1. Au5Cd in P-62m: PBEsol B_0 156 GPa
2. In2Al3As4Sb in Cm: MACE-MPA-0 (machine-learned potential) B_0 60 GPa
3. BaAuSn in P63/mmc: PBEsol B_0 47 GPa
4. CaReF6 in R-3: SevenNet-0+D3(BJ) (machine-learned potential) B_0 10 GPa
5. HfZr3Mo4N4 in I4mm: MACE-MPA-0 (machine-learned potential) B_0 274 GPa
6. PbMgSeTe in R3m: PET-MAD-S 1.6 (machine-learned potential) B_0 46 GPa
7. NaYIn2Cl6 in R3: SevenNet-0 (machine-learned potential) B_0 17 GPa
8. Sc2InN3 in Immm: r2SCAN B_0 202 GPa